DFT results

Task: estimate the mBEEF result for Bi2Se3O10 (C2/c) (remark: doubtful: it includes the strain energy of another functional's geometry).
Answer: energy of formation -1.08 eV per atom

Q: What does PET-OMAD-S (machine-learned potential) give for Li3Ag6Au2 (C2/m)?
A: The energy of formation is -0.21 eV per atom.

Q: What does GGA-PBEsol give for TmMnO3 (Pnma)?
A: The energy of formation is -2.56 eV per atom.

Q: What does rVV10 give for a sheet of SnBiSe (P3m1) (1 layer)?
A: The energy of formation is -0.13 eV per atom.

Task: estimate the GGA-PBEsol result for Ru2Ni3Al5 (Cmmm).
Answer: energy of formation -0.68 eV per atom

Task: estimate the MACE-MPA-0 (machine-learned potential) result for CaVCrB6 (Imm2).
Answer: energy of formation -0.49 eV per atom

Task: estimate the DFT-LDA result for Y4AgAl3 (P4/mmm) (remark: doubtful: it includes the strain energy of another functional's geometry).
Answer: energy of formation -0.41 eV per atom

Task: estimate the r2SCAN+D3(BJ)-ATM result for ZrTi5Ga2C2 (Amm2).
Answer: energy of formation -0.79 eV per atom

Q: What does GGA-PBEsol give for VSn (I4/mmm)?
A: The energy of formation is -0.08 eV per atom.

Q: What does r²SCAN give for GaAl2B2P4N (Imm2)?
A: The energy of formation is -0.39 eV per atom.

Q: What does r²SCAN give for KCN (Pmmn)?
A: The energy of formation is -0.41 eV per atom.
In experiments on KCN (Fm-3m), the formation enthalpy is -26.9 kcal/mol (298 K).

Task: estimate the r2SCAN+D3(BJ) result for BiSb2Te4 (R-3m).
Answer: energy of formation -0.10 eV per atom

Q: What does GGA-PBEsol give for Mn2Fe5Ni7 (P4/mmm)?
A: The energy of formation is -0.02 eV per atom.

Task: estimate the TM result for Fe2Ru3Co4Ni (Pm) (remark: doubtful: it includes the strain energy of another functional's geometry).
Answer: energy of formation 0.16 eV per atom

Task: estimate the HSE result for RbSnCl2I (P-1).
Answer: energy of formation -1.35 eV per atom

Q: What does MS0 give for NdPdPb2 (Cmcm) (remark: doubtful: it includes the strain energy of another functional's geometry)?
A: The energy of formation is -0.57 eV per atom.